Calculated properties

hydroxylated (001) surface of monoclinic HfO<sub>2</sub> with 7.6 bridging OH groups per nm², Hf atom (in Cl2Hf; bonded to 2 Cl, and to 3 O of the surface) of the adsorbed product of the step O-H* + O-HfCl3* → (O)2HfCl2* + HCl (earlier: HfCl4 binds at O-H and loses Cl as HCl), surface concentration Γ = 0.95 nm⁻² by HSE06 ΔSCF on r2SCAN+rVV10 geometries (remark: its lab check passed, but had no case like this; its calibration, in a metal, may not carry over; the product may have lower forms; less sure for a transition metal in a compound) → Hf 4f7/2 binding energy (referenced to the vacuum level of the adsorbate-free surface, calibrated to one measured line) 21.65 eV